DFT results

La₂PdNi₄Sb₃ [P4̄m2], neutral missing antimony atom (v_Sb) (5-fold site), 30-atom cell, from the pure elements by DFT-PBEsol -> formation energy 2.72 eV
Co₂NiCu [I4̄m2], neutral missing cobalt atom (v_Co) (site 1 of 2), 32-atom cell, from the pure elements by DFT (r2SCAN) -> formation energy 1.40 eV
Na₂YInI₆ [R3], neutral missing sodium atom (v_Na) (site 1 of 2), 30-atom cell, from the pure elements by DFT (r2SCAN) -> formation energy 2.96 eV
eta2-AlCu [C2/m], neutral Cu vacancy (site 2 of 3), 30-atom cell, Al-rich by rev-vdW-DF2 (remark: doubtful: it includes the strain energy of another functional's geometry) -> formation energy 0.22 eV
In₅Bi₂Te [Fmm2], neutral missing tellurium atom (v_Te), 32-atom cell, from the pure elements by MS0 (remark: doubtful: it includes the strain energy of another functional's geometry) -> formation energy 1.49 eV
Ti₁₂PtIn₃ [P4/mmm], neutral missing titanium atom (v_Ti) (site 2 of 5), 32-atom cell, from the pure elements by DFT (r2SCAN) -> formation energy 1.73 eV
Au₄GeP₁₀ [R3m], neutral phosphorus antisite on the gold site (P_Au) (4-fold site), 30-atom cell, from the pure elements by TM (remark: doubtful: it includes the strain energy of another functional's geometry) -> formation energy 2.86 eV
TaTi₂Sn₂Se₁₀ [P3m1], neutral missing titanium atom (v_Ti) (site 1 of 2), 45-atom cell, from the pure elements by optB88-vdW (remark: doubtful: it includes the strain energy of another functional's geometry) -> formation energy 5.04 eV
tantala [Cmmm], neutral interstitial titanium atom (Tiᵢ), 28-atom cell, from the pure elements by PET-OMAD-S (machine-learned potential) -> formation energy 0.47 eV
Ga₇P₃As₂Sb₂ [Cm], neutral missing phosphorus atom (v_P) (site 2 of 3), 42-atom cell, from the pure elements by DFT-PBEsol (remark: doubtful: it relaxed to a cell whose proportions differ from the given one's by over 8%) -> formation energy 1.91 eV
LuFe₄Al₈ [I4/mmm], neutral missing aluminum atom (v_Al) (14-fold site), 26-atom cell, from the pure elements by hybrid DFT (HSE06) (remark: doubtful: it includes the strain energy of another functional's geometry) -> formation energy 1.98 eV
rock-salt AgBr [Fm-3m], neutral Cu interstitial, 32-atom cell, Br-rich by DFT-PBEsol (remark: doubtful) -> formation energy 1.57 eV
TaSi₂C₃ [Cm], neutral missing tantalum atom (v_Ta) (site 1 of 2), 36-atom cell, from the pure elements by TPSS (remark: doubtful: it includes the strain energy of another functional's geometry) -> formation energy 1.85 eV
MgZrRhIn [F4̄3m], neutral magnesium antisite on the rhodium site (Mg_Rh), 32-atom cell, from the pure elements by PET-OMat-S (machine-learned potential) -> formation energy 2.75 eV
MnCr₂GeS₆ [R3], neutral interstitial hydrogen atom (Hᵢ), 30-atom cell, from the pure elements by r2SCAN+rVV10 -> formation energy 0.39 eV
TiNbW₂N₄ [Amm2], neutral nitrogen interstitial (Nᵢ), 24-atom cell, from the pure elements by DFT-PBEsol -> formation energy 4.00 eV
BaCaMg [I4mm], neutral missing magnesium atom (v_Mg), 27-atom cell, from the pure elements by PET-OMat-S (machine-learned potential) -> formation energy 0.52 eV
In₂GaPAs₂ [P3m1], neutral gallium antisite on the indium site (Ga_In) (site 1 of 4), 48-atom cell, from the pure elements by DFT-PBEsol -> formation energy -0.28 eV
TaMo₂ [I4/mmm], neutral missing tantalum atom (v_Ta), 27-atom cell, Ta-rich by DFT-PBEsol -> formation energy 4.83 eV
ordered Ge₀.₅Si₂Sn₀.₅C₂ [I4̄], neutral silicon antisite on the tin site (Si_Sn), 40-atom cell, from the pure elements by DFT (LDA) (remark: doubtful: it includes the strain energy of another functional's geometry) -> formation energy -1.10 eV
La₂CrIr₃P₄ [P4̄m2], neutral missing lanthanum atom (v_La), 30-atom cell, from the pure elements by vdW-DF2 (remark: not the ground state; doubtful: it includes the strain energy of another functional's geometry) -> formation energy 3.28 eV
Ba2Lu2O5 [Ima2], neutral O vacancy (site 3 of 3), 36-atom cell, from the pure elements by MACE-MPA-0+D3(BJ) (machine-learned potential) -> formation energy 5.04 eV
Mg10Zn3Ga3 [P-62m], neutral Zn vacancy, 32-atom cell, from the pure elements by PET-OMAD-S (machine-learned potential) -> formation energy 0.42 eV
CsRbHgF₆ [P3m1], neutral cesium interstitial (Csᵢ), 27-atom cell, from the pure elements by hybrid DFT (HSE06) (remark: doubtful: it includes the strain energy of another functional's geometry) -> formation energy -2.48 eV